Simulation summary

Rb6Au2OCl2 (C2/m, No. 12)
functional: r2SCAN+rVV10
n(Cl 3p) per atom summed over filled states: 5.8
Cl 3p-band center vs. VBM (occupied states): -3.44 eV

RuHCl5 (C2/c, No. 15)
functional: r2SCAN+rVV10
hole effective mass along b: 3.2 m_0
hole eff. mass (c direction): 3.8 m_0
hole effective mass perpendicular to the bc plane: 50 m_0

Rb2U2HfTe6 (C2/m)
functional: r2SCAN+rVV10
U-site μ_spin magnitude (incl. SOC): 2.56 μ_B
Hf-site μ_spin magnitude (incl. SOC): 0.16 μ_B
total spin magnetic moment with spin-orbit coupling: 5.78 μB per formula unit

MnAu8Ga2 (C2/m, No. 12)
functional: r2SCAN meta-GGA
electronic DOS at the Fermi energy: 0.26 per eV per atom

In2Se5 (I4/m, No. 87)
functional: r2SCAN+rVV10
energy offset between the first and second valence bands: 0.11 eV

Li2NpO4 (Imma, No. 74)
functional: r2SCAN meta-GGA
net magnetization: 0.00 Bohr magnetons per atom

BiNiRhO6 (P42nm, No. 102)
functional: r2SCAN+U
n(Bi 6s) per atom summed over filled states: 1.1
Bi 6s-band center vs. VBM (occupied states): -9.10 eV
n(Bi 6p) per atom summed over filled states: 1.1
Bi 6p-band center vs. VBM (occupied states): -4.60 eV
n(Ni 3d) per atom summed over filled states: 8.1
Ni 3d-band center vs. VBM (occupied states): -2.69 eV

La3RuN (Pnma, No. 62)
functional: r2SCAN meta-GGA
imaginary part of the interband dielectric function at 0.5 eV: 63
imaginary part of the interband dielectric function at 0.75 eV: 35
imaginary part of the interband dielectric function at 1 eV: 21
imaginary part of the interband dielectric function at 1.25 eV: 19
imaginary part of the interband dielectric function at 1.5 eV: 18
imaginary part of the interband dielectric function at 2 eV: 18

YZn (Pnma, No. 62)
functional: r2SCAN meta-GGA
principal component of the electric field gradient at the yttrium site: -2.20 ×10²¹ V/m²
asymmetry parameter of the electric field gradient at Y: 0.95
principal component of the electric field gradient at the zinc site: 5.70 ×10²¹ V/m²
asymmetry parameter of the electric field gradient at Zn: 0.09
unsigned quadrupole coupling constant (QCC) of Zn: 16.8 MHz
highest zero-field quadrupole resonance frequency of the Zn nuclei: 5.04 MHz

Ag4Mo2O9 (P-1, No. 2)
functional: r2SCAN meta-GGA
spontaneous magnetization: 0.018 T
degree of spin polarisation at the Fermi energy: -12 %

AgBi6O4(PO4)4 (P-1, No. 2)
functional: r2SCAN meta-GGA
C24: 0.0 GPa
C25: 1.2 GPa
C26: 0.6 GPa
C34: 4.5 GPa
C35: -1.0 GPa
C36: 7.8 GPa

Hf2V3Ru (R-3m)
functional: r2SCAN meta-GGA
colour parameter L*: 84
CIELAB a*: 2
b*: 4
chroma in the CIE L*a*b* colour space: 5

CaSc2MoO6 (P1, No. 1)
functional: r2SCAN+U
V/N: 12.3 Å3/atom

CaInSb (Cmcm, No. 63)
functional: HSE06 hybrid DFT
calculated band gap Eg: 0.00 eV

CuAg8In2 (C2/m, No. 12)
functional: r2SCAN meta-GGA
colour parameter L*: 89
CIELAB a*: 1
b*: 6
chroma in the CIE L*a*b* colour space: 6

Sr3La3ScTe8 (R-3m, No. 166)
functional: HSE06 hybrid DFT
calculated band gap with SOC: 0.00 eV

InSn2Te3 (P-3m1, No. 164)
functional: r2SCAN+rVV10
shear modulus: 21.2 GPa
modulus of elasticity: 55.3 GPa
Poisson's ratio: 0.30
D_calc: 6.59 g/cm3
inverse volume compressibility: 47.2 GPa
AU: 2.4

LaHfSn (P4/nmm, No. 129)
functional: r2SCAN meta-GGA
spontaneous magnetization: 0.095 T
degree of spin polarisation at the Fermi energy: 4 %

Sr4Ca3Ag2 (C2/m, No. 12)
functional: r2SCAN meta-GGA
shear modulus: 7.0 GPa
modulus of elasticity: 18.5 GPa
Poisson's ratio: 0.33
D_calc: 3.05 g/cm3
inverse volume compressibility: 18.3 GPa
AU: 0.86

Fe6Co (I4/mmm)
functional: r2SCAN meta-GGA
spontaneous magnetization: 2.54 T
degree of spin polarisation at the Fermi energy: -57 %

Ag3Ni2F7 (I4/mmm, No. 139)
functional: HSE06 hybrid DFT
calculated Eg^dir: 3.48 eV

LiInWF6 (C2/c, No. 15)
functional: r2SCAN+U
me*: 11.00 m_0

NaY2IrO6 (P21/c, No. 14)
functional: r2SCAN meta-GGA
largest spin magnetic moment in an atom-centered sphere: 0.84 μ_B
E(best non-AM order) − E(best AM order): -9.7 meV per magnetic atom

HfSe2S (P21/m, No. 11)
functional: r2SCAN+rVV10
energy above the ground-state hull: 0.0 meV per atom
cohesive energy per atom: 5.06 eV/atom
D_calc: 6.86 g/cm3
DFT+SOC formation energy: -1.266 eV/atom